Calculated properties

When Au2 Bi2 Ge1(100) surface (space group P-1) (7.9 Å thick film) is calculated with HSE12s, the work function is 4.20 eV.